Simulation summary

| Crystal | System | Method | Remark | Result |
|---|---|---|---|---|
| Si | nearest-neighbor Sn_Si–N_i pair, charge +1, Cs symmetry, local vibrational mode: the 3rd highest of 3, mostly of atoms other than the defect's N | r2SCAN | the structure may be metastable in r2SCAN | harmonic frequency 539 cm⁻¹; harmonic vibrational frequency (64-site supercell, single k-point) 546 cm⁻¹; localised-mode wavenumber in the harmonic approximation for ¹⁵N rather than ¹⁴N on the defect's N site 539 cm⁻¹ |
| SiO2 (amorphous, surface OSiMe3: 2.1 nm⁻², surface OH: 2.1 nm⁻²) | band of the umbrella of CH3 bonded to Si (9 modes per cell), cell covering 1.5 square nanometres | rev-vdW-DF2 | such values missed their lab check in r2SCAN+rVV10; one small patch, and a learned potential made the glass | mean harmonic wavenumber weighted by IR intensity 1240 cm⁻¹ |